Calculated properties

Task: estimate the r²SCAN with half a core hole result for an O atom (of a hydroxyl; neighbours Ga at 1.89 Å (which has 4 O), Zn at 2.01 Å (5 O); H at 0.971 Å; 0.97 Å from the defect) at interstitial H (charge +1; as a hydroxyl; nearest metals Zn at 2.2 Å, Ga at 2.4 Å, In at 2.7 Å, Ga at 2.8 Å and In at 2.9 Å) in am-InGaZnO<sub>4</sub> (remark: such values missed their lab check; a learned potential made the glass).
Answer: shift of the onset of the O K-edge absorption (relative to the same atom without the defect) 1.91 eV and shift of the centroid of the O K-edge absorption (relative to the same atom without the defect) 1.00 eV

Q: What does r²SCAN with a full core hole give for an O atom (neighbours In at 2.06 Å (which has 5 O), In at 2.13 Å (6 O), In at 2.15 Å (5 O); 2.97 Å from the defect) at an O vacancy (charge +2; the missing O was bonded to 1 In and 2 Ga; nearest metals In at 2.1 Å, Ga at 2.6 Å, Ga at 2.7 Å, Zn at 3.2 Å and In at 3.3 Å) in non-crystalline In–Ga–Zn oxide with [In]:[Ga]:[Zn] = 2:1:1 (remark: such values missed their lab check; a learned potential made the glass)?
A: The shift of the onset of the O K-edge absorption (relative to the same atom without the defect) is -0.44 eV and the shift of the centroid of the O K-edge absorption (relative to the same atom without the defect) is -0.05 eV.

Q: What does LAK with a full core hole on r²SCAN geometries give for an O atom (neighbours Zn at 1.98 Å (which has 4 O), Zn at 1.99 Å (4 O), Zn at 2.06 Å (3 O), In at 2.10 Å (5 O); 2.74 Å from the defect) at an O vacancy (charge 0; the missing O was bonded to 2 In and 2 Zn; nearest metals Zn at 1.6 Å, Zn at 1.8 Å, In at 1.9 Å, In at 2.8 Å and Zn at 2.9 Å) in amorphous In-Zn-O with In:Zn = 1:3 (remark: such values missed their lab check; a learned potential made the glass)?
A: The shift of the onset of the O K-edge absorption (relative to the same atom without the defect) is -0.21 eV and the shift of the centroid of the O K-edge absorption (relative to the same atom without the defect) is -0.06 eV.

Q: What does r²SCAN with a full core hole give for an O atom (neighbours Zn at 1.92 Å (which has 4 O), In at 2.13 Å (5 O), Ga at 2.16 Å (4 O), In at 2.21 Å (6 O); 2.45 Å from the defect) at an O vacancy (charge 0; the missing O was bonded to 2 Ga and 1 Zn; nearest metals Ga at 1.6 Å, Ga at 1.6 Å, Zn at 2.4 Å, Zn at 3.2 Å and Zn at 3.6 Å) in non-crystalline In–Ga–Zn oxide with [In]:[Ga]:[Zn] = 1:1:2 (remark: such values missed their lab check; a learned potential made the glass)?
A: The shift of the onset of the O K-edge absorption (relative to the same atom without the defect) is 0.15 eV and the shift of the centroid of the O K-edge absorption (relative to the same atom without the defect) is -0.20 eV.